We ran DFT-r2SCAN on Li2PdH5 [Cmcm, orthorhombic] and found that its optical reflectivity R at 450 nm is 41 %, its optical reflectivity R at 550 nm is 41 %, its optical reflectivity R at 633 nm is 41 % and its optical reflectivity R at 650 nm is 41 %.
When Ti5Pd4P4 [I4/m, tetragonal] is calculated with DFT-r2SCAN, the optical reflectivity R at 450 nm is 47 %, the optical reflectivity R at 550 nm is 52 %, the optical reflectivity R at 633 nm is 54 % and the optical reflectivity R at 650 nm is 55 %.
When TlAg6O8(NO3) [Fmm2, orthorhombic] is calculated with DFT-r2SCAN, the optical reflectivity R at 450 nm is 28 %, the optical reflectivity R at 550 nm is 39 %, the optical reflectivity R at 633 nm is 28 % and the optical reflectivity R at 650 nm is 27 %.
When VW7 [P4/mmm] is calculated with DFT-r2SCAN, the optical reflectivity R at 450 nm is 52 %, the optical reflectivity R at 550 nm is 54 %, the optical reflectivity R at 633 nm is 58 % and the optical reflectivity R at 650 nm is 59 %.
When ScFe4B [P6/mmm, hexagonal] is calculated with DFT-r2SCAN, the optical reflectivity R at 450 nm is 54 %, the optical reflectivity R at 550 nm is 58 %, the optical reflectivity R at 633 nm is 58 % and the optical reflectivity R at 650 nm is 59 %.
When Y4Ir3Cu [P4/mmm, tetragonal] is calculated with DFT-r2SCAN, the optical reflectivity R at 450 nm is 38 %, the optical reflectivity R at 550 nm is 41 %, the optical reflectivity R at 633 nm is 54 % and the optical reflectivity R at 650 nm is 57 %.
We ran DFT-r2SCAN on Ni2RhZn [Cmmm, orthorhombic] and found that its optical reflectivity R at 450 nm is 60 %, its optical reflectivity R at 550 nm is 64 %, its optical reflectivity R at 633 nm is 68 % and its optical reflectivity R at 650 nm is 69 %.
We ran DFT-r2SCAN on BaPt2Ge [Pnma, orthorhombic] and found that its optical reflectivity R at 450 nm is 46 %, its optical reflectivity R at 550 nm is 53 %, its optical reflectivity R at 633 nm is 57 % and its optical reflectivity R at 650 nm is 56 %.
When Hf4CAs2N [P-3m1, trigonal] is calculated with DFT-r2SCAN, the optical reflectivity R at 450 nm is 44 %, the optical reflectivity R at 550 nm is 46 %, the optical reflectivity R at 633 nm is 49 % and the optical reflectivity R at 650 nm is 50 %.
When LaAuSi [P-6m2, hexagonal] is calculated with DFT-r2SCAN, the optical reflectivity R at 450 nm is 37 %, the optical reflectivity R at 550 nm is 39 %, the optical reflectivity R at 633 nm is 36 % and the optical reflectivity R at 650 nm is 38 %.
When Pd6PtZn [P4/mmm] is calculated with DFT-r2SCAN, the optical reflectivity R at 450 nm is 61 %, the optical reflectivity R at 550 nm is 67 %, the optical reflectivity R at 633 nm is 71 % and the optical reflectivity R at 650 nm is 72 %.
We ran DFT-r2SCAN on hexagonal holmium trihydride and found that its optical reflectivity R at 450 nm is 29 %, its optical reflectivity R at 550 nm is 26 %, its optical reflectivity R at 633 nm is 25 % and its optical reflectivity R at 650 nm is 24 %.
We ran DFT-r2SCAN on Sr3Mg7Ga4 [C2/m, monoclinic] and found that its optical reflectivity R at 450 nm is 60 %, its optical reflectivity R at 550 nm is 58 %, its optical reflectivity R at 633 nm is 60 % and its optical reflectivity R at 650 nm is 61 %.
We ran DFT-r2SCAN on Ba2Ag5Al5 [Amm2, orthorhombic] and found that its optical reflectivity R at 450 nm is 57 %, its optical reflectivity R at 550 nm is 56 %, its optical reflectivity R at 633 nm is 59 % and its optical reflectivity R at 650 nm is 59 %.
When LaRhPdSn2 [P4/nmm, tetragonal] is calculated with DFT-r2SCAN, the optical reflectivity R at 450 nm is 40 %, the optical reflectivity R at 550 nm is 53 %, the optical reflectivity R at 633 nm is 55 % and the optical reflectivity R at 650 nm is 55 %.
When ordered Sr0.5Ca0.5Ag2In [R-3m, rhombohedral] is calculated with DFT-r2SCAN, the optical reflectivity R at 450 nm is 43 %, the optical reflectivity R at 550 nm is 65 %, the optical reflectivity R at 633 nm is 70 % and the optical reflectivity R at 650 nm is 71 %.
We ran DFT-r2SCAN on Ti2Sn [I4/mmm, tetragonal] and found that its optical reflectivity R at 450 nm is 48 %, its optical reflectivity R at 550 nm is 51 %, its optical reflectivity R at 633 nm is 53 % and its optical reflectivity R at 650 nm is 54 %.
When Pd6Ag2BP [R-3] is calculated with DFT-r2SCAN, the optical reflectivity R at 450 nm is 53 %, the optical reflectivity R at 550 nm is 52 %, the optical reflectivity R at 633 nm is 54 % and the optical reflectivity R at 650 nm is 54 %.
We ran r2SCAN+rVV10 on BaPd2Bi [Pmmn] and found that its optical reflectivity R at 450 nm is 34 %, its optical reflectivity R at 550 nm is 45 %, its optical reflectivity R at 633 nm is 43 % and its optical reflectivity R at 650 nm is 43 %.
We ran r2SCAN+rVV10 on Sr4Pt3Bi8 [P-4m2] and found that its optical reflectivity R at 450 nm is 37 %, its optical reflectivity R at 550 nm is 53 %, its optical reflectivity R at 633 nm is 67 % and its optical reflectivity R at 650 nm is 68 %.
When Hf4C2SbAs [P-6m2, hexagonal] is calculated with DFT-r2SCAN, the optical reflectivity R at 450 nm is 42 %, the optical reflectivity R at 550 nm is 50 %, the optical reflectivity R at 633 nm is 55 % and the optical reflectivity R at 650 nm is 55 %.
When MgZn3Al3 [P6_3/m, hexagonal] is calculated with DFT-r2SCAN, the optical reflectivity R at 450 nm is 88 %, the optical reflectivity R at 550 nm is 87 %, the optical reflectivity R at 633 nm is 87 % and the optical reflectivity R at 650 nm is 87 %.
We ran DFT-r2SCAN on La3Ni8Ag [R3m, rhombohedral] and found that its optical reflectivity R at 450 nm is 53 %, its optical reflectivity R at 550 nm is 56 %, its optical reflectivity R at 633 nm is 55 % and its optical reflectivity R at 650 nm is 56 %.
We ran DFT-r2SCAN on SrLaNi2Ge4 [Amm2, orthorhombic] and found that its optical reflectivity R at 450 nm is 40 %, its optical reflectivity R at 550 nm is 44 %, its optical reflectivity R at 633 nm is 44 % and its optical reflectivity R at 650 nm is 44 %.
When Cu2AgZn8 [C2/m, monoclinic] is calculated with DFT-r2SCAN, the optical reflectivity R at 450 nm is 75 %, the optical reflectivity R at 550 nm is 74 %, the optical reflectivity R at 633 nm is 76 % and the optical reflectivity R at 650 nm is 77 %.
We ran DFT-r2SCAN on MgPtAl5 [P4/mmm, tetragonal] and found that its optical reflectivity R at 450 nm is 71 %, its optical reflectivity R at 550 nm is 75 %, its optical reflectivity R at 633 nm is 72 % and its optical reflectivity R at 650 nm is 72 %.
We ran DFT-r2SCAN on HfNi5Sb [P4/mmm, tetragonal] and found that its optical reflectivity R at 450 nm is 60 %, its optical reflectivity R at 550 nm is 65 %, its optical reflectivity R at 633 nm is 67 % and its optical reflectivity R at 650 nm is 66 %.
When NdAgSn [P6_3mc, hexagonal] is calculated with DFT-r2SCAN, the optical reflectivity R at 450 nm is 45 %, the optical reflectivity R at 550 nm is 53 %, the optical reflectivity R at 633 nm is 56 % and the optical reflectivity R at 650 nm is 57 %.
We ran DFT-r2SCAN on Hf2Pd9Te [P4/mmm, tetragonal] and found that its optical reflectivity R at 450 nm is 58 %, its optical reflectivity R at 550 nm is 55 %, its optical reflectivity R at 633 nm is 53 % and its optical reflectivity R at 650 nm is 52 %.
We ran DFT-r2SCAN on K2MgNpO6 [Fm-3m, cubic] and found that its optical reflectivity R at 450 nm is 26 %, its optical reflectivity R at 550 nm is 20 %, its optical reflectivity R at 633 nm is 17 % and its optical reflectivity R at 650 nm is 18 %.
We ran DFT-r2SCAN on Mg9GaSn2 [P4/mmm, tetragonal] and found that its optical reflectivity R at 450 nm is 75 %, its optical reflectivity R at 550 nm is 78 %, its optical reflectivity R at 633 nm is 75 % and its optical reflectivity R at 650 nm is 74 %.
When Y3In4Ge [I4/mcm, tetragonal] is calculated with DFT-r2SCAN, the optical reflectivity R at 450 nm is 53 %, the optical reflectivity R at 550 nm is 52 %, the optical reflectivity R at 633 nm is 56 % and the optical reflectivity R at 650 nm is 56 %.